Calculated properties

SrPtGe3 in I4mm, (100) surface, 4.5 Å film by PBEsol (remark: doubtful) -> density of states within about 0.2 eV of the Fermi level 0.732 states/eV per atom
Pt2AuTe3 in P-3m1, (0001) surface, 5.1 Å film by PBEsol -> density of states within about 0.2 eV of the Fermi level 0.362 states/eV per atom
Nb$_2$GaN (niobium gallium nitride) in P6$_3$/mmc by HSE06 -> density of states within about 0.2 eV of the Fermi level 0.318 states/eV per atom
titanium monosilicide in Cmmm, (010) surface, 10.3 Å thick film by r2SCAN+rVV10 -> density of states within about 0.2 eV of the Fermi level 0.675 states/eV per atom
Sc-Pd-Au compound ScPdAu$_4$ in C2/m, (010) surface, 8.6 Å thick film by HSE06 -> density of states within about 0.2 eV of the Fermi level 0.417 states/eV per atom
Zr-Pd-In compound ZrPdIn$_2$ in Cmcm by r2SCAN+rVV10 -> density of states within about 0.2 eV of the Fermi level 0.540 states/eV per atom
Fe-Pt compound Fe$_4$Pt in I4/m, (110) surface, 13.8 Å thick film by r2SCAN -> density of states within about 0.2 eV of the Fermi level 0.640 states/eV per atom, spin polarisation near the Fermi level -58.35 %, largest spin moment on one atom 3.256 μB
TaRuRhGa in I-4m2, (100) surface, 8.2 Å film by HSE06 -> density of states within about 0.2 eV of the Fermi level 0.504 states/eV per atom
Mg6Y2Zr in P6/mmm, (10-10) surface, 7.7 Å film by HSE12s -> density of states within about 0.2 eV of the Fermi level 1.053 states/eV per atom
Y-Fe-Ag compound Y$_3$FeAg in P2$_1$/m by HSE06 -> density of states within about 0.2 eV of the Fermi level 0.741 states/eV per atom
Cu$_2$NiAsS$_4$ in I$\bar{4}$2m, (100) surface, 13.0 Å thick film by HISS -> density of states within about 0.2 eV of the Fermi level 0.135 states/eV per atom
Mn-Pd compound Mn$_2$Pd$_3$ in I4/mmm, (101) surface, 9.0 Å thick film by TM (remark: not the ground state) -> density of states within about 0.2 eV of the Fermi level 0.446 states/eV per atom, spin polarisation near the Fermi level -23.68 %, largest spin moment on one atom 4.217 μB
C14 TiCr$_2$ in P6$_3$/mmc, (10$\bar{1}$0) surface, 12.5 Å thick film by LDA -> density of states within about 0.2 eV of the Fermi level 1.074 states/eV per atom
LaRhGeO in P4/nmm, (100) surface, 8.2 Å thick film by PBEsol (remark: doubtful) -> density of states within about 0.2 eV of the Fermi level 0.387 states/eV per atom
Ti-Nb-Ir compound Ti$_4$Nb$_4$Ir in I4/mmm by HSEsol -> density of states within about 0.2 eV of the Fermi level 1.060 states/eV per atom
Ti-Ir-In compound Ti$_3$Ir$_2$In$_3$ in P$\bar{6}$2m, (10$\bar{1}$0) surface, 19.0 Å thick film by r2SCAN+SOC -> density of states within about 0.2 eV of the Fermi level 0.490 states/eV per atom
Th-Pt-Al compound ThPtAl in P$\bar{6}$2m, (10$\bar{1}$0) surface, 6.2 Å thick film by TASK -> density of states within about 0.2 eV of the Fermi level 0.849 states/eV per atom
SnAs in P63/mmc, (10-10) surface, 10.3 Å film by HSE06 (remark: doubtful) -> density of states within about 0.2 eV of the Fermi level 0.352 states/eV per atom
Ta-Sn compound TaSn$_2$ in P6$_2$22, (11$\bar{2}$0) surface, 6.2 Å thick film by HSE06 -> density of states within about 0.2 eV of the Fermi level 0.676 states/eV per atom
Zr$_3$SiN in Cmcm by MGGAC -> density of states within about 0.2 eV of the Fermi level 0.433 states/eV per atom
Sc3Zn2Ga in P-3m1, (11-20) surface, 4.7 Å film by BEEF-vdW -> density of states within about 0.2 eV of the Fermi level 1.415 states/eV per atom
Ta-Mo compound TaMo$_2$ in P4/mmm, (110) surface, 9.0 Å thick film by LDA (VWN) (remark: doubtful) -> density of states within about 0.2 eV of the Fermi level 0.788 states/eV per atom
Mn-Fe-Co compound MnFe$_3$Co$_2$ in Cmmm by r2SCAN -> density of states within about 0.2 eV of the Fermi level 0.518 states/eV per atom, spin polarisation near the Fermi level -43.75 %, largest spin moment on one atom 3.244 μB
Sc-Hf-Rh compound ScHf$_4$Rh$_5$ in P4/mmm, (110) surface, 6.9 Å thick film by r2SCAN+SOC -> density of states within about 0.2 eV of the Fermi level 0.582 states/eV per atom
ZrNbNiP (zirconium niobium nickel phosphide) in P2$_1$/m, (010) surface, 3.6 Å thick film by HISS -> density of states within about 0.2 eV of the Fermi level 0.434 states/eV per atom
marcasite-type NiSe2 in Pnnm, (100) surface, 4.8 Å film by HSE06 -> density of states within about 0.2 eV of the Fermi level 0.666 states/eV per atom
Hf-Nb-Ru compound Hf$_5$NbRu$_4$ in P4/mmm, (101) surface, 12.6 Å thick film by optB88-vdW -> density of states within about 0.2 eV of the Fermi level 0.595 states/eV per atom
Ca-Zr-Zn compound CaZr$_4$Zn$_5$ in P4/mmm by r2SCAN+SOC -> density of states within about 0.2 eV of the Fermi level 0.352 states/eV per atom
WCoGe (tungsten cobalt germanide) in P$\bar{6}$2m by HSE06 -> density of states within about 0.2 eV of the Fermi level 0.375 states/eV per atom, spin polarisation near the Fermi level -22.61 %, largest spin moment on one atom 1.574 μB
Ir-Cu-Al compound Ir$_3$CuAl$_4$ in P4/mmm, (110) surface, 4.2 Å thick film by HSE06 (remark: doubtful) -> density of states within about 0.2 eV of the Fermi level 0.399 states/eV per atom
Ti-Co-Sn compound TiCoSn in P6$_3$/mmc, (10$\bar{1}$0) surface, 11.4 Å thick film by HSE06 -> density of states within about 0.2 eV of the Fermi level 0.584 states/eV per atom
Au-Ag compound Au$_2$Ag in Pnma, (100) surface, 5.8 Å thick film by PBEsol -> density of states within about 0.2 eV of the Fermi level 0.309 states/eV per atom